Calculated properties

| formula | case | theory | remark | log₁₀(k1/s⁻¹), forward step, per site with θ = 1 for each adsorbed reactant, T = 200 °C | log₁₀(k1/s⁻¹), forward step, per site with θ = 1 for each adsorbed reactant, T = 300 °C | log₁₀(k1/s⁻¹), forward step, per site with θ = 1 for each adsorbed reactant, T = 400 °C | log₁₀(k_−1/s⁻¹), reverse step, per site with θ = 1 for each reacting adsorbate, T = 300 °C |
|---|---|---|---|---|---|---|---|
| reaction Ru(PhEt)(chd)* + O* → Ru(chd)* + cyclo[C(CH2CH3)(O)CHCHCHCHCH]* on Ru(0001) | PhEt: ethylbenzene, chd: 1,3-cyclohexadiene | harmonic transition-state theory on RPBE//rev-vdW-DF2 | the path may rise further; only an estimate, as no saddle converged | -8.5 | -4.6 | -1.9 | -11.9 |